A Zn atom occupying a B lattice site in BN in F-43m, no. 216 (+1 charge state, spin-1, near-C_3v symmetry) was studied in DD-PBE0 on HSE06 geometries, where its total net spin on boron atoms equals -0.01 electrons, its total net spin on nitrogen atoms equals 1.87 electrons and its total net spin on zinc atoms equals 0.14 electrons.